DFT results

Ag1 K1 Se1 (P4/nmm), (001) face
functional: r²SCAN+rVV10
E_surf: 0.24 J m-2

Cs2BeO2 (P21/c), (001) surface
functional: r²SCAN+rVV10
E_surf: 0.30 J m-2

Fe1 Mn3 (Pmmm), (010) face
functional: r2SCAN
E_surf: 1.84 J m-2

Al3 Fe4 Si1 (I4/mmm), (110) face
functional: r2SCAN
E_surf: 1.71 J m-2

Be1 Cd1 Sb4 Sn2 (I-42m), (103) face
functional: r²SCAN+rVV10
E_surf: 0.69 J m-2

Al1 K1 Te2 (I4/mcm), (301) face
functional: r2SCAN
E_surf: 0.27 J m-2

B3 La1 O10 Sr4 (Cm), (20-1) face
functional: r2SCAN
E_surf: 0.66 J m-2

InGe3C3N (Pm), (102) surface
functional: r2SCAN
remark: may be polar
E_surf: 2.18 J m-2